Calculated properties

r2SCAN run on CoO2 (cobalt oxide) (space group Pnma), (101) surface finished: work function = 6.58 eV
r2SCAN run on Ti2CN (space group R-3m) finished: density = 5.16 g/cm³, energy above competing phases = 8 meV/atom, cohesive energy = 6.94 eV/atom, states at Fermi level = 0.33 per eV per atom
linear response in r²SCAN run on Y3InN (yttrium indium nitride) (space group Pm-3m) finished: electron-phonon coupling λ = 0.21
r2SCAN run on YAlO3 (space group Pnma), (001) surface finished: surface energy = 1.81 J/m2
r2SCAN run on Mg7SiN6 (space group Ibam), (011) surface finished: surface energy = 1.64 J/m2
r2SCAN run on tetragonal chalcocite (Cu2S), (103) surface finished: surface energy = 0.46 J/m2
r2SCAN run on Mg2TiWN4 (magnesium titanium tungsten nitride) (space group I-4m2) finished: ratio of the second-greatest to the greatest of the three principal plasma energies = 1, share of sunlight that a flat surface absorbs = 50 %, transmittance of daylight through a film 10 nm thick = 60 %, plasmonic quality −ε1/ε2 at 633 nm = 0.00, reflectance at 633 nm = 36 %, contrast of the reflectance between polarisations at 633 nm = 11 points
r2SCAN run on KInAs4 (space group Fdd2) finished: density = 4.66 g/cm³, energy above competing phases = 115 meV/atom, cohesive energy = 2.73 eV/atom
HSE06 run on Hg2MoO4 (mercury molybdenum oxide) (space group C2/c) finished: volume = 18.0 Å³/atom
r2SCAN run on Cs2ZnAlAs2Br (space group I-4m2), temperature: 300 finished: lattice thermal conductivity along c at 300 K by the Boltzmann equation in r2SCAN = 0.66 W/(m K)
r²SCAN, from the Fermi surface run on Cu3GaSe4 (copper gallium selenide) (space group Pmn21) finished: mean plasma frequency = 2.86 eV
r2SCAN run on Ta10Ga5GeC2 (space group Amm2) finished: resistivity times mean free path = 28.2 10⁻¹⁶ Ω m², resistivity times mean free path, along the best axis = 21.1 10⁻¹⁶ Ω m², resistivity times mean free path, along the worst axis = 34.7 10⁻¹⁶ Ω m², spin polarisation of the current, negative for the minority spin = 0.00 %
r2SCAN run on Ta2CuZn3 (space group P63/mmc), (11-21) surface finished: surface energy = 2.24 J/m2
r2SCAN run on NaGa3N3H (space group P3m1), (11-20) surface finished: surface energy = 1.61 J/m2
r²SCAN+rVV10 run on WBSe3 (space group R3m) finished: formation energy = -0.45 eV/atom
r2SCAN run on ZrTaB4 (zirconium tantalum boride) (space group Immm), (112) surface finished: surface energy = 2.24 J/m2
Boltzmann equation in r²SCAN, with Co's mass set to 27 run on CoAl3O6 (cobalt aluminum oxide) (space group R3), temperature: 300, grain: 20, mass of: Co, mass: 27.0 finished: share of the lattice thermal conductivity that is tunnelling between modes at 300 K by the Boltzmann equation in r2SCAN, with one element's mass changed = 0.87 %, share of the heat-carrying phonons' scattering that is by four-phonon collisions at 300 K by the Boltzmann equation in r2SCAN, with one element's mass changed = 2.3 %, free path beyond which half of the heat is carried at 300 K by the Boltzmann equation in r2SCAN, with one element's mass changed = 65.7 nm, lattice thermal conductivity along a at 300 K by the Boltzmann equation in r2SCAN, with one element's mass changed = 36.70 W/(m K), lattice thermal conductivity along b at 300 K by the Boltzmann equation in r2SCAN, with one element's mass changed = 36.70 W/(m K), lattice thermal conductivity along c at 300 K by the Boltzmann equation in r2SCAN, with one element's mass changed = 39.58 W/(m K)
r2SCAN run on intermetallic MoTc2Ga (space group Fm-3m), spin-orbit: if heavy finished: logarithmic mean energy of the phonons that couple in r2SCAN, with any correction for spin-orbit coupling = 17.6 meV, London penetration depth without defects in r2SCAN, with any correction for spin-orbit coupling = 50 nm, coherence length without defects in r2SCAN, with any correction for spin-orbit coupling = 314 nm, spread of the superconducting gap over the Fermi surface in r2SCAN, with any correction for spin-orbit coupling = 110 %, product of λ and the phonons' mean square energy in r2SCAN, with any correction for spin-orbit coupling = 191 meV², depairing current density without defects = 13 MA/cm²
r²SCAN+U run on NiSiO3 (space group C2/c) finished: formation energy = -2.35 eV/atom
PBE0 run on Si2(CN2)N2 (space group Aea2) finished: theoretical least direct gap = 6.61 eV, density = 2.23 g/cm³
PBEsol run on Hf3Be4C5 (hafnium beryllium carbide) (space group R-3m) finished: volume = 9.6 Å³/atom
r2SCAN run on MgGa2SnN4 (magnesium gallium tin nitride) (space group I-42m) finished: net magnetic moment = 0.00 μB/atom
r²SCAN, for the best-conducting or the mean polarisation run on MnSc4Zr3N8 (manganese scandium zirconium nitride) (space group R-3m), wavelength: 633, thickness: 10 finished: energy of the lowest plasmon for the best-conducting or the mean polarisation = 1.70 eV
r2SCAN run on CdSnIrO6 (cadmium tin iridium oxide) (space group P312) finished: density = 7.55 g/cm³, energy above competing phases = 96 meV/atom, cohesive energy = 4.33 eV/atom
r2SCAN run on In11S16 (indium sulfide) (space group R-3m) finished: formation energy = -0.77 eV/atom
r²SCAN+rVV10 run on Tl2O (thallium oxide) (space group R-3m), (0001) surface finished: surface energy = 0.19 J/m2
r2SCAN run on NaLuCd2Te4 (sodium lutetium cadmium telluride) (space group P-3m1) finished: net magnetic moment = 0.00 μB/atom
r2SCAN run on intermetallic Fe4Co3Al (space group Im-3m) finished: largest atomic moment = 2.95 μB, magnetisation = 2.09 T, size of the spin polarisation at Fermi level = 71 %, lead of parallel spins over the best other order = 158 meV per magnetic atom
r²SCAN+rVV10 run on AlSb (aluminum antimonide) finished: lattice thermal conductivity along a at 300 K by the Boltzmann equation in r2SCAN = 56.30 W/(m K), lattice thermal conductivity along b at 300 K by the Boltzmann equation in r2SCAN = 56.30 W/(m K), lattice thermal conductivity along c at 300 K by the Boltzmann equation in r2SCAN = 56.30 W/(m K), free path beyond which half of the heat is carried at 300 K by the Boltzmann equation in r2SCAN = 322.8 nm, mean lattice thermal conductivity with one isotope of each element at 300 K by the Boltzmann equation in r2SCAN = 58.70 W/(m K), share of the heat-carrying phonons' scattering that is by four-phonon collisions at 300 K by the Boltzmann equation in r2SCAN = 21.0 %; vs measured: thermal conductivity 0.6 W/(cm K) (298 K, lattice part), thermal conductivity 60 W/(m K) (298 K, undoped)
PBEsol run on ScMo2C2H (space group Immm), (010) surface finished: surface energy = 1.93 J/m2
r2SCAN run on Ti6C5 (titanium carbide) (space group C2/m) finished: phonon-limited resistivity at 300 K = 16.2 μΩ cm
rev-vdW-DF2 run on NaLa2BiSeS (space group R3m) finished: formation energy = -1.50 eV/atom